optB86b-vdW predicts that a thin film exposing the (101) face of NbRh intermetallic (ca. 11 Å thick) has an electronic density of states near the Fermi level (within about 0.2 eV) of 0.742 states/eV per atom. MGGAC gives a (100)-oriented surface of FePdP (iron palladium phosphide) (P4/nmm) (5.4 Å thick film) an electronic density of states near the Fermi level (within about 0.2 eV) of 0.545 states/eV per atom, a spin polarisation in the vicinity of the Fermi level of -1.45 % and a highest spin magnetic moment among all atomic sites of 2.757 Bohr magnetons. DFT-r2SCAN gives a (001)-oriented surface of Au₅Ag₆Cu intermetallic (Immm) (18.1 Å thick film) an electronic density of states near the Fermi level (within about 0.2 eV) of 0.267 states/eV per atom. r²SCAN+rVV10 predicts that a (010)-oriented surface of Ti₅NbCo₆ intermetallic (Immm) (9.7 Å thick film) has an electronic density of states near the Fermi level (within about 0.2 eV) of 0.817 states/eV per atom. rev-vdW-DF2 gives a (100)-oriented surface of Zr₂AgAl₂ intermetallic (P4/mbm) (16.6 Å thick film) an electronic density of states near the Fermi level (within about 0.2 eV) of 0.622 states/eV per atom. DFT-PBEsol predicts that a (112̄0)-oriented surface of NiAgCu₃ intermetallic (R3m) (3.9 Å thick film) (remark: doubtful) has an electronic density of states near the Fermi level (within about 0.2 eV) of 0.644 states/eV per atom and a spin polarisation in the vicinity of the Fermi level of -28.32 %. optB88-vdW gives a (112̄0)-oriented surface of SrMgCu₂Ga₂ intermetallic (P3̄m1) (4.3 Å thick film) an electronic density of states near the Fermi level (within about 0.2 eV) of 0.378 states/eV per atom. optPBE-vdW gives a (100)-oriented surface of Ti₂NiAl intermetallic (I4/mmm) (4.1 Å thick film) an electronic density of states near the Fermi level (within about 0.2 eV) of 1.082 states/eV per atom. DFT-r2SCAN predicts that the (100) surface of NbVN2 (Imm2) (4.3 Å film) has an electronic density of states near the Fermi level (within about 0.2 eV) of 0.794 states/eV per atom. WC gives a (101)-oriented surface of BaMgAu intermetallic (P4/nmm) (15.9 Å thick film) an electronic density of states near the Fermi level (within about 0.2 eV) of 0.705 states/eV per atom. DFT (LDA) predicts that a sheet of TaSn2S6 (C2/m) (1 layer) has an electronic density of states near the Fermi level (within about 0.2 eV) of 0.180 states/eV per atom. MVS gives the (101) surface of Zr4CoPt (P4/mcc) (8.3 Å film) an electronic density of states near the Fermi level (within about 0.2 eV) of 0.967 states/eV per atom.